First-principles data

- Ba₂Cu₂VF₁₂ (P1̄): DFT-HSE06 high-frequency relative permittivity 2.52, index of refraction (n) 1.59, birefringence magnitude 0.029, optical reflectivity at photon energies below Eg 0.051, electronic polarisability 18.4 Å³ per formula unit
- MgZnPtO₄ (Imma): r2SCAN+SOC intrinsic charge-carrier density (ni, 900 K) 2.1e+16 cm⁻³
- Sr₄SbAsO (I4mm), conduction-band electrons: r2SCAN+SOC S (900 K, doping 1e+18 cm⁻³) -508 μV/K, S (900 K, doping 1e+19 cm⁻³) -313 μV/K, S (900 K, doping 1e+20 cm⁻³) -143 μV/K
- Cu₂MgGeSe₄ (I4̄2m), conduction-band electrons: HSE06+SOC peak relaxation-time-normalized power factor at 300 K 3.7 ×10¹⁰ W/(m K² s), peak relaxation-time-normalized power factor at 600 K 12 ×10¹⁰ W/(m K² s), peak relaxation-time-normalized power factor at 900 K 22 ×10¹⁰ W/(m K² s)